Formula; Space group; Case; Theory; Calculated band gap [eV]
FeCoPt; Imm2; (100) surface, 3.9 Å film; r2SCAN; 0.0